First-principles data

Ir(111), with a quarter layer of O in fcc hollows (2×2), surface Ir atom (bonded to 9 Ir, and to F of the adsorbate; 1.2 Å below the adsorbate-free surface's top heavy atom; one of 2 alike) beside reacted SF4 (split into F2OS (with O from the slab, on Ir) and 2 × F (on Ir)), coverage 0.98 per nm² by r²SCAN ΔSCF on r²SCAN+rVV10 geometries (remark: its lab check passed, but had no case like this; other products may be lower) -> EB(Ir 4f7/2) (EF = 0, calibrated to one experimental line) 60.82 eV, ΔBE(Ir 4f7/2) vs. the substrate peak 0.01 eV, initial-state Ir 4f7/2 chemical shift referenced to the substrate signal 0.01 eV, final-state component of the Ir 4f7/2 CLS (referenced to the substrate line) 0.00 eV